Compound, Space group, System, Functional, Remark, Result
TiN, -, (001) plane strained biaxially by +0.5%, r2SCAN meta-GGA, -, "resistivity times mean free path, ρλ (in the basal plane) 6.098 10⁻¹⁶ Ω m²; resistivity times mean free path, ρλ (along c) 6.022 10⁻¹⁶ Ω m²; energy relative to the unstrained cell 1.059 meV/atom; mean in-plane stress, positive in tension 3.451 GPa"
Rh₃Ni, "P6̄m2, no. 187", -, r2SCAN meta-GGA, not the ground state; doubtful, "resistivity times mean free path, ρλ (in the basal plane) 4.991 10⁻¹⁶ Ω m²; resistivity times mean free path, ρλ (along c) 4.071 10⁻¹⁶ Ω m²"
MgHfZn₄, "P6/mmm, no. 191", -, DFT (PBEsol), -, "resistivity times mean free path, ρλ (in the basal plane) 13.62 10⁻¹⁶ Ω m²; resistivity times mean free path, ρλ (along c) 12.51 10⁻¹⁶ Ω m²; Poisson's ratio (Hill average) 0.240; longitudinal speed of sound in a polycrystal 4.393 km/s; transverse speed of sound in a polycrystal 2.570 km/s; elastic Debye temperature 334.9 K"
CuRh₃, "P4/mmm, no. 123", lattice parameters set to IrRh₃ values, r2SCAN meta-GGA, -, "resistivity times mean free path, ρλ (in the basal plane) 5.562 10⁻¹⁶ Ω m²; resistivity times mean free path, ρλ (along c) 7.742 10⁻¹⁶ Ω m²"
GaAs, "P6₃/mmc, no. 194", lattice parameters set to AlAs values, DFT (PBEsol), -, "resistivity times mean free path, ρλ (in the basal plane) 11.45 10⁻¹⁶ Ω m²; resistivity times mean free path, ρλ (along c) 8.378 10⁻¹⁶ Ω m²"
TaAgCu₂, "P4/mmm, no. 123", -, r2SCAN meta-GGA, -, "resistivity times mean free path, ρλ (in the basal plane) 7.334 10⁻¹⁶ Ω m²; resistivity times mean free path, ρλ (along c) 12.97 10⁻¹⁶ Ω m²"
Hf₄SeS, "P6̄m2, no. 187", -, DFT (PBEsol), -, "resistivity times mean free path, ρλ (in the basal plane) 21.55 10⁻¹⁶ Ω m²; resistivity times mean free path, ρλ (along c) 41.66 10⁻¹⁶ Ω m²; Poisson's ratio (Hill average) 0.257; longitudinal speed of sound in a polycrystal 4.519 km/s; transverse speed of sound in a polycrystal 2.583 km/s; elastic Debye temperature 317.2 K"
SrCa2Cu, P4mm, on the lattice of SrCa2Au, DFT (PBEsol), -, "resistivity times mean free path, ρλ (in the basal plane) 19.72 10⁻¹⁶ Ω m²; resistivity times mean free path, ρλ (along c) 18.92 10⁻¹⁶ Ω m²"